Calculated properties

As measured, Ba2N (R-3m) has a = 4.029, c = 22.425 Å (293 K). r2SCAN+D3(BJ) gives Ba2N (space group R-3m) a c lattice constant of 22.69 Å, a D_calc of 4.615 g/cm^3 and an average nearest-neighbor distance of 2.740 Å.

DFT-r2SCAN predicts that CaCdZn10 (space group P6/mmm) (+2.4% uniaxial strain along [11-20]) has a c lattice constant of 8.427 Å, a D_calc of 6.651 g/cm^3, an average nearest-neighbor distance of 2.646 Å, a shortest Ca–neighbor distance in the first coordination shell of 3.015 Å, a maximum distance from Ca to its first-shell neighbors of 3.442 Å and an avg. transverse strain ε_T of -1.133 %.